DFT results

Q: What does rev-vdW-DF2 give for the band of the bend of SiH bonded to three Si (4 modes per cell) beside the reacting site before the step Ge2H6(g) → GeH3* + GeH3* (at two bonded surface atoms (bare Si and bare Ge)) on otherwise H-saturated Si(110) surface (in-plane cell area of 1.3 nm²) (remark: not checked against measurements)?
A: The infrared band strength per cell for out-of-plane polarisation is 2.3 km/mol.

Q: What does rev-vdW-DF2 give for the band of the skeletal bend at C bonded to three C and Pt (mixed with the skeletal bend at CH bonded to two C and Pt; the higher in wavenumber of 2 such; one mode per cell) at the reacting site after the step Pt(MeCp)Me3 → Pt(MeCp)Me2* + Me* on Ru(0001)-(2×2)-O (hcp hollow, 1/4 ML) (in-plane cell area of 1.0 nm²) (remark: not checked against measurements; the product may have lower forms)?
A: The infrared band strength per cell for out-of-plane polarisation is 0.7 km/mol.

Q: What does PBEsol give for the band of the antisymmetric Mo-Cl stretch of Cl bonded to Mo (one mode per cell) at the reacting site after the step O-MoCl4* + AlMe3 → O-MoMeCl3* + AlMe2Cl (earlier: MoCl5 binds at O-H and loses Cl as HCl) on hydroxylated (101) face of α-cristobalite SiO2 with 4.9 OH nm⁻² present as single silanols (in-plane cell area of 1.6 nm²) (remark: not checked against measurements; the product may have lower forms; less sure, as it couples to atoms that were held)?
A: The infrared band strength per cell for out-of-plane polarisation is 0.6 km/mol.

Task: estimate the rev-vdW-DF2 result for the band of the bend of OH bonded to Ga (the higher in wavenumber of 2 such; one mode per cell) at the reacting site after the step O-H* + O-AlMe2* → (O)2AlMe* + CH4 (earlier: AlMe3 monomer binds at O-H and loses Me as CH4) on amorphous InGaZnO4 surface carrying 6.9 × 10¹⁴ OH/cm² (in-plane cell area of 1.2 nm²) (remark: not checked against measurements; one small patch, and a learned potential made the glass; the product may have lower forms).
Answer: infrared band strength per cell for out-of-plane polarisation 15 km/mol

Q: What does r2SCAN+rVV10 give for the band of the Mo-O stretch of O bonded to Mo (one mode per cell) at the reacting site after the step O-H* + O-MoO2Cl* → (O)2MoO2* + HCl (earlier: MoO2Cl2 binds at O-H and loses Cl as HCl) on (-111) facet of monoclinic HfO2 hydroxylated to 2.3 terminal and 2.3 bridging OH sites per nm² (in-plane cell area of 1.3 nm²) (remark: not checked against measurements; other bonds also changed, which the equation doesn't show; the product may have lower forms)?
A: The infrared band strength per cell for out-of-plane polarisation is 150 km/mol.

Task: estimate the rev-vdW-DF2 result for the band of the C-H stretch of CH3 bonded to C (the higher in wavenumber of 2 such; one mode per cell) at the reacting site before the step Et* → CH2=CH2* + H* (earlier: Et is adsorbed alone) on bare molybdenum (110) substrate (in-plane cell area of 1.1 nm²) (remark: not checked against measurements).
Answer: infrared band strength per cell for out-of-plane polarisation 7.2 km/mol

Task: estimate the rev-vdW-DF2 result for the band of the rock of CH3 bonded to Si (the highest in wavenumber of 3 such; 3 modes per cell) at the reacting site before the step Cl* + SiMe3* → SiMe3Cl (earlier: SiMe3Cl dissociates at its bond to Cl) on bare iridium (111) substrate (in-plane cell area of 1.0 nm²) (remark: not checked against measurements).
Answer: infrared band strength per cell for out-of-plane polarisation 56 km/mol

Task: estimate the PBEsol result for the band of the wag of SH2 bonded to Zn (mixed with the rock of SH2 bonded to Zn; the higher in wavenumber of 2 such; one mode per cell) at the reacting site before the step S-H* + HfCl4 → S-HfCl3* + HCl on H2S-covered zinc-blende ZnS(110) (one molecule per topmost Zn, degree of dissociation into SH and H equal to 1/3) (in-plane cell area of 1.2 nm²) (remark: not checked against measurements; rough, from few k-points).
Answer: integrated IR absorption intensity per cell, summed over both in-plane polarisations 14 km/mol

Task: estimate the PBEsol result for the band of the symmetric C-H stretch of CH3 bonded to Si (3 modes per cell) at the reacting site after the step O-H* + SiMe3(NMe2) → O-SiMe3* + HNMe2 on hydroxylated hexagonal La2O3(0001) surface with 10.0 OH/nm² (in-plane cell area of 1.2 nm²) (remark: not checked against measurements; one of several forms of this termination; the product may have lower forms; rough, from few k-points).
Answer: integrated IR absorption intensity per cell, summed over both in-plane polarisations 23 km/mol

Q: What does HSE06-D3(BJ) give for the band of the torsion of NH2 bonded to Al (mixed with the wag of NH2 bonded to Al; rock of NH2 bonded to Al; one mode per cell) at the reacting site before the step N-H* + HfCl4 → N-HfCl3* + HCl on AlN(10-10), with one NH2 on each top Al and one H on each top N (0.9 nm² cell) (remark: not checked against measurements; this method's intensities are noisy here, and weak ones by twofold or more; less sure, as it couples to atoms that were held)?
A: The infrared band strength per cell for out-of-plane polarisation is 19 km/mol.

Q: What does rev-vdW-DF2 give for the band of the Mo-N stretch of N bonded to C and Mo (mixed with the C-N stretch of N bonded to C and Mo; bend of NH bonded to Mo and Si; one mode per cell) at the reacting site after the step N-H* + Mo(NtBu)2(NMe2)2 → N-Mo(NtBu)2(NMe2)* + HNMe2 on NH2/NH-terminated β-Si3N4(0001) (6.0 NH2 nm⁻², 6.0 NH nm⁻²) (in-plane cell area of 1.5 nm²) (remark: not checked against measurements; the product may have lower forms)?
A: The infrared band strength per cell for out-of-plane polarisation is 21 km/mol.